At the r2SCAN level, TiTc₂ (I4/mmm) shows a bulk elastic modulus of 249 GPa.